* YAgTe$_{2}$ (space group P-42$_{1}$m, No. 113): r2SCAN+rVV10 static dielectric constant 17.3
* orthorhombic palladium disulfide: r2SCAN static dielectric constant 11.8
* NaCoBeH$_{6}$ (space group P3m1, No. 156): r2SCAN static dielectric constant 5.8
* BaZnF4 (space group Cmc21): r2SCAN static dielectric constant 12.1